Q: What does PET-MAD-S 1.6 (machine-learned potential) give for ordered Cs0.5K0.5HF2 (I422, tetragonal) (remark: doubtful: the cell and its end members may not have kept one structure)?
A: The ΔE_mix vs. I4/mcm KHF2 and I4/mcm CsHF2 is 33.35 meV atom⁻¹.